First-principles data

r2SCAN gives a neutral Sn vacancy (next to 3 Ge and 1 Sn) in Sn3Ge7Si2 (C2) (36-atom cell, from the pure elements) a formation energy E_f of 1.46 eV. PBEsol gives a neutral Ca vacancy in Ca2ZnGa7 (P-4m2) (30-atom cell, from the pure elements) a formation energy E_f of 2.66 eV.